Calculated properties

Task: estimate the PET-OMat-S (machine-learned potential) result for MgHg3Te4 [P3m1] (remark: without LO-TO splitting).
Answer: highest zone-center phonon frequency 239 cm⁻¹

Q: What does hybrid DFT (HSE06) give for AgAlSnS4 [I-4]?
A: The computed smallest direct gap is 2.898 eV.

Task: estimate the OFR2 result for orthorhombic Ru₂CuAl₃ [Cmmm, No. 65].
Answer: formation energy -0.60 eV per atom

Task: estimate the r2SCAN+rVV10+SOC result for monoclinic Tl₃InP₂Bi₂ [C2, No. 5].
Answer: volume 32.5 Å³ per atom